CsCuBr3 [C2221], neutral Cs vacancy (18-fold site), 40-atom cell, from the pure elements; PBEsol; defect formation energy: 4.30 eV
LiAg4Zn4 [I4/mmm]; HSE03; volume: 15.9 Å³/atom
Y3PbC [Pm-3m], Bi_Pb defect, 1 in 8; r2SCAN; lattice constant a: 4.910 Å; mean distance from the doped site to its 12 nearest neighbours: 3.487 Å; change in volume per atom: -0.022 %
orthorhombic strontium digermanide, Ca_Sr defect (9-fold site), 1 in 8; r²SCAN+D3(BJ)-ATM+SOC; calculated widest gap near the Fermi level: 0.508 eV; calculated gap between filled and empty levels: 0.508 eV
NaCaClBr2 [Cmcm]; PBEsol; calculated band gap: 4.20 eV
Bi3SbTe6 [P21/m], Sn_Bi defect (site 2 of 3), 1 in 12; r²SCAN-L (remark: doubtful: it includes the strain energy of another functional's geometry); substitution energy: 0.36 eV
ScRu6P4 [P-6m2], H_i^{0} defect, 33-atom cell, from the pure elements; HSE06 (remark: doubtful: it includes the strain energy of another functional's geometry); defect formation energy: 0.34 eV
CuAuF5 [C2/c], V_Cu^{0} defect, 28-atom cell; PBEsol+DMFT; largest lasting moment of a d shell in the paramagnet: 0.968 μB; largest instantaneous moment of a d shell: 0.990 μB